Calculated properties

low quartz (SiO2), Be_Si center, lowest-energy configuration for each charge state; HSEsol (remark: not checked against measurements); lowest principal value of the elastic dipole (positive if it expands the crystal) (charge -2, Fermi level at the valence band top): -2.5 eV; middle principal value of the elastic dipole (positive if it expands the crystal) (charge -2, Fermi level at the valence band top): -0.1 eV; highest principal value of the elastic dipole (positive if it expands the crystal) (charge -2, Fermi level at the valence band top): 0.5 eV
H_i in a-In-Ga-O (In:Ga = 1:5), 180-atom cell, configuration 4, Fermi energy at the conduction band edge, ½H2 reference; HSE06 (relaxed in HSE06) (remark: a learned potential made the glass; the activation energy is too high, to judge by measurements); lowest formation energy plus long-range migration barrier (charge +1): 0.91 eV
clean (110)-oriented GaAs surface, reaction SiH4(g) → SiH3* + H* (dissociative adsorption; SiH3 goes to the As atom and H to the Ga atom) at two top atoms that surface each other across a trough (bare Ga and bare As), 1.35 nm² surface cell; r2SCAN+rVV10; length of the new Si-As bond in the product: 2.36 Å; length of the new H-Ga bond in the product: 1.56 Å
wurtzite Ga0.75Sc0.25N doped with O (12.5% of anion sites), charge-compensated by cation vacancies (4.17% of cation sites), zero external stress, single Ga34Sc12N42O6 SQS cell, concerted ferroelectric switching via layered hexagonal geometry; DFT (LDA); spontaneous polarization (half the charge switched along c): 111.6 μC/cm²
amorphous In-Ga-Zn oxide (In:Ga:Zn = 1:1:2), 90 O atoms, defect-free, quenched sample 5; HSE06 on r2SCAN geometries (remark: such values missed their lab check; a learned potential made the glass); mean size of the quadrupole coupling C_Q of ¹⁷O (over all): 3.82 MHz; mean size of the quadrupole coupling C_Q of ¹⁷O (over the 42 bonded to 3 metals): 5.07 MHz; mean size of the quadrupole coupling C_Q of ¹⁷O (over the 48 bonded to 4 metals): 2.73 MHz
the gas-phase dissociation SiCpF3⁻ → SiF3 + Cp⁻; ωB97M-V//ωB97X-D3(BJ) (remark: not checked against measurements; the ion is at best metastable); dissociation energy at 0 K: 1.43 eV
β-Ga2O3, C_O center, charge +1, spin 1/2, on the O site with 3 Ga at a mean 1.87 Å, about Cs symmetry, nucleus: Ga with 3 O at 1.83 to 1.91 Å and 1 C at 1.97 Å, 1.97 Å from the atom with the most spin, mean of 2 alike; PBEsol on HSE06 geometries (remark: this charge is never the stable one); quadrupole coupling eQVzz/h of ⁶⁹Ga: -31.9 MHz; net spin on the atom (in its Voronoi cell): 0.017 electrons
a-InGaZnO4 (cooling rate 3 K/ps), O atom (bonded to 2 In, 1 Ga and 1 Zn; to 1 In, 1 Ga and 1 Zn without the defect; 3.32 Å from the defect) at an O vacancy holding one H (charge -1; as H on metal; the missing O was bonded to 2 In and 1 Zn; nearest metals Zn at 1.4 Å, Ga at 1.5 Å, In at 2.4 Å, Zn at 2.9 Å and Zn at 3.5 Å); LAK on r2SCAN geometries (remark: such values missed their lab check; a learned potential made the glass; metals trap two of the electrons, and in HSE06 such forms are almost never as stable as charge +1; the sign means little, as η is near 1); quadrupole coupling C_Q of ¹⁷O: 2.10 MHz
reconstructed, F-bearing fluorinated monoclinic ZrO2(-111) after substitution of F for O (0.8 O sites per nm², 2 F per site), removal of one surface atom as ZrF4(g), 1.33 nm² surface cell; rev-vdW-DF2//r2SCAN+rVV10 (remark: not checked against measurements; a rebuilt layer, which a real surface needn't reach; an upper bound); removal energy (at the easiest site found, with any ligands taken from the surface): 2.16 eV
Gd-substituted wurtzite GaN (33.3% cation-site substitution), (0001) layer biaxially strained by +3%, one Ga32Gd16N48 quasirandom cell, no configurational averaging; DFT (LDA) (remark: not checked against measurements); lattice constant a: 3.474 Å; lattice constant c: 5.133 Å
clean copper (111) surface, reaction Zr(NMe2)4 → Zr(NMe2)3* + NMe2* (Zr(NMe2)4 = tetrakis(dimethylamido)zirconium) at a full inhibitor layer of acetic acid (bound by AcOH → C2H3O2* + ½ H2; 6.7 per nm²), less one molecule per cell,, 10 Pa gas pressure, 1.48 nm² cell; transition-state theory on r2SCAN+rVV10 (remark: not checked against measurements; a higher saddle may lie on the way; the inhibitors move aside, over an unknown barrier; the product can fall back, so it assumes a further step that takes 1 s; the top may be a constrained point on the way into the layer; with estimated vibrations); log10 of the net rate per site in s⁻¹, ignoring competing reactions (150 °C): -2.5; log10 of the net rate per site in s⁻¹, ignoring competing reactions (250 °C): -5.4; log10 of the net rate per site in s⁻¹, ignoring competing reactions (350 °C): -7.3
gas-phase dissociative electron attachment e⁻ + InMeBr2 → InBr2 + CH3⁻; B2GP-PLYP-D3(BJ)//ωB97X-D3(BJ) (remark: not checked against measurements); thermochemical threshold energy at 0 K: 2.57 eV
TiN(111), with a full layer of NH in the places of the next N, aniline adsorbed, 0.93 nm² cell; r2SCAN+rVV10; change in the cell's dipole moment on adsorption (positive if its positive end points outward): -0.21 e Å; change in work function on adsorption: 0.40 eV; zero-point correction to the adsorption energy: 0.02 eV; harmonic entropy of adsorption (250 °C, 1 bar): -158 J/(mol K)
gaseous ReO3(OH), name: hydroxotrioxorhenium; ωB97M-V without VV10//ωB97X-D3(BJ); dipole moment: 3.15 D
Ni(acac)2 adsorbed on Si-terminated NiSi2(111), acac: acetylacetonate; optB88-vdW//rev-vdW-DF2 (remark: the same calculation in rev-vdW-DF2 missed its lab check); adsorption energy (negative if bound): -1.97 eV; formation energy (against Ni(s), CH4(g), H2O(g) and H2(g)): 8.82 eV
bare NiAl(110), C atom (bonded to O and W, and to Ni of the surface; one of 2 alike) of intact adsorbed W(CO)6, coverage 1.08 per nm²; PBEsol ΔSCF on r2SCAN+rVV10 geometries (remark: its lab check passed, but had no case like this; at best metastable, as a reacted form is lower); core-level C 1s binding energy (from the Fermi level, calibrated to one measured line): 285.57 eV